Simulation summary

## polar Pca2_1 ZrO₂(001) slab between the (110) faces of two molybdenum electrodes shorted together, 8 cation planes thick, bcc Mo strained to fit the film, abrupt single-domain model, polarization counted from cubic fluorite, with 1 O added for each outermost cation at its top interface, polarized toward the top interface, planes counted from the interface that the polarization points away from
r2SCAN+rVV10 results
remark: not checked against measurements
cation–anion polar displacement along the film normal in cation plane 8: 0.27 Å

## (001)-oriented polar orthorhombic ZrO₂ (space group Pca2_1) between short-circuited titanium-terminated TiN(111) electrodes, 8 cation planes thick, rock-salt TiN strained to fit the film, abrupt single-domain model, polarization counted from cubic fluorite, with 1/2 O added for each outermost cation at its top interface, polarized toward the top interface, planes counted from the interface that the polarization points away from
r2SCAN+rVV10 results
remark: not checked against measurements
cation–anion polar displacement along the film normal in cation plane 8: -0.12 Å